Computed values

An In atom (with a share of the trapped electrons; neighbours O at 2.07, 2.13 and 2.13 Å; H at 2.34 Å; nearest metal In at 2.97 Å; 1.66 Å from the defect) at an O vacancy holding one H (charge -1; as H on metal; the missing O was bonded to 3 In and 1 Zn; nearest metals In at 1.7 Å, In at 2.0 Å, In at 2.3 Å, In at 3.5 Å and In at 3.9 Å) in amorphous phase of In-Ga-Zn-O with 10:1:1 cation stoichiometry was studied in LAK on r2SCAN geometries (remark: such values missed their lab check, which had only other elements; a learned potential made the glass; it may ionize in a larger cell; metals trap two of the electrons, and in HSE06 such forms are almost never as stable as charge +1; the sign means little, as η is near 1), where its indium-115 quadrupolar coupling C_Q equals 202 MHz and its quadrupolar asymmetry parameter ηQ equals 0.91.
Within HSE06 on r2SCAN geometries, an In atom (bonded to 5 O at 2.04 to 2.46 Å) in a-In-Zn-O (cation ratio In:Zn = 1:3) (quenched structure 2, no defects) (remark: such values missed their lab check, which had only other elements; a learned potential made the glass) is found to have an indium-115 quadrupolar coupling C_Q of -228 MHz.
Within r2SCAN meta-GGA, an In atom (bonded to 6 O; 2.55 Å from the defect) at an O vacancy holding one H (charge -1; as H on metal; the missing O was bonded to 4 In; nearest metals In at 1.9 Å, In at 2.1 Å, In at 2.3 Å, In at 2.6 Å and Zn at 3.1 Å) in a-In-Zn-O (cation ratio In:Zn = 1:1) (remark: such values missed their lab check, which had only other elements; a learned potential made the glass; it may ionize in a larger cell; metals trap two of the electrons, and in HSE06 such forms are almost never as stable as charge +1; the sign means little, as η is near 1) is found to have an indium-115 quadrupolar coupling C_Q of -278 MHz and a quadrupolar asymmetry parameter ηQ of 0.94.
An In atom (bonded to 5 O; 3.18 Å from the defect) at an O vacancy holding one H (charge -1; as H on metal; the missing O was bonded to 2 In and 1 Ga; nearest metals Ga at 1.7 Å, In at 1.8 Å, In at 2.2 Å, Ga at 3.3 Å and Zn at 3.5 Å) in InGaZnO₄ (amorphous, quench rate = 3 K/ps) was studied in HSE06 on r2SCAN geometries (remark: such values missed their lab check, which had only other elements; a learned potential made the glass; it may ionize in a larger cell; metals trap two of the electrons, and in HSE06 such forms are almost never as stable as charge +1), where its indium-115 quadrupolar coupling C_Q equals -293 MHz.